PBEsol predicts that nitrogen at the coincidence-lattice interface of iridium (111) with the (0001) face of β-phase Si3N4 (solute coverage 1 atom per 1.60 nm², 25:3 coincidence cell, 30° rotation, Si3N4 strained 3.2% and 3.2%) (remark: not checked against measurements; an idealized interface, with no sites tried inside the Si3N4; may include a gain of the host's own) has a solute binding energy at the most stable site relative to an interstitial site in bulk Ir, negative if bound of -2.89 eV.